According to MACE-MPA-0 (machine-learned potential), Mn2NiGaN (P4/mmm) has an elastic constant C44 of 61.67 GPa, a Poisson's ratio (Hill average) of 0.285, a longitudinal speed of sound in a polycrystal of 5.605 km/s, a transverse speed of sound in a polycrystal of 3.075 km/s and an elastic Debye temperature of 455.2 K.